crystal & case & theory & remark & core-level Hf 4f7/2 binding-energy shift (relative to the substrate's own line) [eV] \\
\hline
amorphous HfO2 with a surface fluorine density of 6.7 nm⁻² & surface Hf atom (bonded to 5 O and F, and to F of the adsorbate; 3.2 Å below the adsorbate-free surface's top heavy atom) beside reacted F2 (split into 2 × F (on Hf)), coverage 0.84 per nm² & PBEsol ΔSCF on r2SCAN+rVV10 geometries & its lab check passed, but had no case like this; one small patch, and a learned potential made the glass; the surface is metastable, as it has a lower form; other products may be lower; less sure for a transition metal in a compound & 0.32 \\